DFT results

* Cl4 Ir4 O1 S3 (space group P3m1, #156): r2SCAN+D3(BJ) (remark: doubtful: the cell and its end members may not have kept one structure) IrSCl–IrOCl mixing energy (P3m1 endmembers as reference) 8.549 meV/atom